First-principles data

DFT (PBEsol) gives rhombohedral CsLuTe2 (space group R-3m) a mean electron mass of 0.39 m_e.
TM gives monoclinic Cs2RbIr3S6 (space group Cm) (remark: doubtful) a mean electron mass of 0.48 m_e.
DFT (PBEsol) predicts that trigonal Ca3SSe2 (space group P-3m1) has a mean electron mass of 0.38 m_e.
TASK gives BeCdSi2P4 (space group I-4) a mean electron mass of 0.35 m_e.
WC predicts that hexagonal CsNaS (space group P-6m2) has a mean electron mass of 0.29 m_e.
r2SCAN meta-GGA gives CaSr3S4 (space group P4/mmm) (remark: doubtful) a mean electron mass of 0.42 m_e.
LDA+U gives NaFeO6I (space group P312) a mean electron mass of 2.11 m_e.
r2SCAN meta-GGA predicts that monoclinic W3Te5Se (space group Cm) (remark: doubtful) has a mean electron mass of 0.63 m_e.
HSE06 hybrid DFT predicts that tetragonal Li3NbO4 (space group I-42m) has a mean electron mass of 2.23 m_e.
DFT (PBEsol) gives rhombohedral HfNF (space group R-3m) a mean electron mass of 1.00 m_e.
r2SCAN+rVV10 gives monoclinic Cu2HgSiS4 (space group Pc) a mean electron mass of 0.19 m_e.
r2SCAN meta-GGA predicts that monoclinic Pb2CrSbO6 (space group C2/m) has a mean electron mass of 0.56 m_e.
DFT-LDA predicts that Ag2CdTiS2Se2 (space group Fmm2) has a mean electron mass of 0.86 m_e.
MN15-L predicts that hexagonal YHBr2 (space group P63/mmc) has a mean electron mass of 0.98 m_e.
DFT (PBEsol) predicts that rhombohedral RbScIn2I6 (space group R3) (remark: doubtful) has a mean electron mass of 3.49 m_e.
r2SCAN+D3(BJ) gives rhombohedral In2SeS (space group R3m) a mean electron mass of 0.15 m_e.
DFT (PBEsol) gives rhombohedral Ag3TaS3Te (space group R3m) (remark: doubtful) a mean electron mass of 0.62 m_e.
HISS predicts that orthorhombic ZnSnPAs (space group I212121) has a mean electron mass of 0.09 m_e.
DFT (PBEsol) predicts that trigonal KMgRhCl6 (space group P312) (remark: doubtful) has a mean electron mass of 4.95 m_e.
WC predicts that LuInSe2 (space group R-3m) has a mean electron mass of 0.54 m_e.
r2SCAN meta-GGA predicts that monoclinic K2ThCl4IBr (space group Cm) (remark: doubtful) has a mean electron mass of 8.71 m_e.
r2SCAN meta-GGA gives orthorhombic SrSn3Te3Se (space group Amm2) a mean electron mass of 0.10 m_e.
r2SCAN meta-GGA predicts that rhombohedral GaAl2B2N5 (space group R3m) has a mean electron mass of 0.42 m_e.
r2SCAN meta-GGA gives rhombohedral BaMgTl2Cl6 (space group R-3) (remark: doubtful) a mean electron mass of 1.01 m_e.
HSE06 hybrid DFT gives Cs3KAu2AsP (space group Pm) (remark: doubtful) a mean electron mass of 0.40 m_e.
r2SCAN meta-GGA gives tetragonal Ga4AlSb4As (space group I-4m2) a mean electron mass of 0.04 m_e.
r2SCAN meta-GGA gives rhombohedral RbLuIn2I6 (space group R3) (remark: doubtful) a mean electron mass of 1.88 m_e.
r2SCAN meta-GGA predicts that rhombohedral Mg3ZnS3Te (space group R3m) has a mean electron mass of 0.29 m_e.
HISS predicts that orthorhombic ScAsO4 (space group Pbcn) has a mean electron mass of 1.89 m_e.
r2SCAN meta-GGA predicts that monoclinic MgCu2GeTeSe3 (space group Cm) has a mean electron mass of 0.09 m_e.
optB88-vdW predicts that trigonal Zr3S2Se4 (space group P3m1) has a mean electron mass of 0.53 m_e.
DFT (PBEsol) gives monoclinic CdZn3SSe3 (space group Cm) a mean electron mass of 0.10 m_e.